r2SCAN+rVV10//rev-vdW-DF2 gives the elementary step Mo(acac)3* → Mo(CH₃C(O)CC(CH₃)O)(acac)2* + H* on Mo(110) with 24.0 B nm⁻² preadsorbed (1.75 nm² cell, acac: acetylacetonate) (remark: the same calculation in rev-vdW-DF2 missed its lab check on clean surfaces' barriers; the search may have missed a lower arrangement of the layer; the clean surface was searched harder than the layer; it binds differently on the clean surface) a change in transition-state energy from the clean surface, with both energies relative to the gas of 5.52 eV.